Computed values

## Te substituting for Cu at the Σ5 (310)[001] symmetric tilt grain boundary in fcc Cu, one Te atom per 0.20 nm² of boundary, pulled along its normal at 0 K with the lateral lattice held, 40-site bicrystal 3.6 Å across at its narrowest with boundaries 12 Å apart, strain counted from the clean bicrystal's length, tension positive
GGA-PBEsol results
normal stress under 0% tensile strain: -6.8 GPa
normal stress under 3% tensile strain: -1.0 GPa
normal stress under 6% tensile strain: 4.0 GPa
normal stress under 9% tensile strain: 8.1 GPa
normal stress under 12% tensile strain: 11.0 GPa
normal stress under 15% tensile strain: 12.1 GPa